## P4mm PbTiO3(100) on P-4m2 CdZnTe2(001) [zincblende (100)]
r²SCAN+rVV10 results
interfacial work of separation: 0.627 J/m²
shortest film–substrate distance: 1.99 Å
potential step due to the interface dipole: -0.919 eV

## film of c-BN (110) on orthorhombic GeS (001), lattice match 3
r²SCAN+rVV10 results
interfacial work of separation: 0.539 J/m²
shortest film–substrate distance: 2.17 Å
potential step due to the interface dipole: 0.798 eV